SiHCl2 on Si-terminated CoSi2(111) with 6.3 preadsorbed CH2CHCH2 per nm², surface cell area 1.12 nm² / rev-vdW-DF2 (remark: the surface itself rearranges; an adsorbed state may be short-lived; the search may have missed a lower arrangement of the layer) / longest Cl-Si bond length in the adsorbate: 2.09 Å / Si–H bond length in the adsorbate: 1.51 Å